Computed values

1. amorphous In-Ga-Zn oxide (In:Ga:Zn = 2:1:3), O atom (bonded to 1 In, 1 Ga and 2 Zn; 3.02 Å from the defect) at an O vacancy holding two H (charge +2; as one H on metal and a hydroxyl; the missing O was bonded to 1 In and 3 Zn; nearest metals Zn at 1.7 Å, Zn at 2.2 Å, Zn at 2.2 Å, In at 2.5 Å and Zn at 3.0 Å): DFT-r2SCAN (remark: not checked against measurements; a learned potential made the glass; without the cell's charged background, about 0.2 eV higher per unit of positive charge; with the core hole its sign may differ) O 1s binding energy shift without final-state effects, relative to the O average in the defect-free film 0.59 eV, O 1s BE shift (initial state only, same atom, defective minus pristine) 0.11 eV
2. amorphous InGaZnO4, O atom (bonded to 3 In and 1 Ga; 3.47 Å from the defect) at an O vacancy holding two H (charge +2; as one H on metal and a hydroxyl; the missing O was bonded to 2 In, 1 Ga and 1 Zn; nearest metals In at 2.0 Å, Zn at 2.1 Å, Ga at 2.3 Å, In at 2.8 Å and Zn at 3.2 Å): DFT-r2SCAN (remark: not checked against measurements; a learned potential made the glass; without the cell's charged background, about 0.2 eV higher per unit of positive charge; with the core hole its sign may differ) O 1s binding energy shift without final-state effects, relative to the O average in the defect-free film -0.04 eV, O 1s BE shift (initial state only, same atom, defective minus pristine) 0.10 eV
3. amorphous indium-zinc oxide (1:1 In:Zn), O atom (bonded to 4 In; 3.14 Å from the defect) at interstitial H (charge -1; as a hydroxyl; nearest metals Zn at 2.7 Å, In at 2.7 Å, In at 2.8 Å, Zn at 2.8 Å and In at 3.0 Å): DFT-r2SCAN (remark: not checked against measurements; a learned potential made the glass; it may ionize in a larger cell; metals trap two of the electrons, and in HSE06 such forms are almost never as stable as charge +1; includes a lasting rearrangement of the glass; without the cell's charged background, about 0.2 eV higher per unit of positive charge; with the core hole its sign may differ) O 1s binding energy shift without final-state effects, relative to the O average in the defect-free film 0.03 eV, O 1s BE shift (initial state only, same atom, defective minus pristine) 0.14 eV
4. amorphous multicomponent oxide with In, Ga and Zn cations in a mole ratio of 1:1:4, O atom (bonded to 2 In, 1 Ga and 1 Zn; 3.98 Å from the defect) at an O vacancy (charge 0; the missing O was bonded to 1 In and 3 Zn; nearest metals Zn at 1.5 Å, Zn at 1.7 Å, In at 1.9 Å, Zn at 2.5 Å and Zn at 3.6 Å): DFT-r2SCAN (remark: not checked against measurements; a learned potential made the glass; with the core hole its sign may differ) O 1s binding energy shift without final-state effects, relative to the O average in the defect-free film 0.43 eV, O 1s BE shift (initial state only, same atom, defective minus pristine) -0.06 eV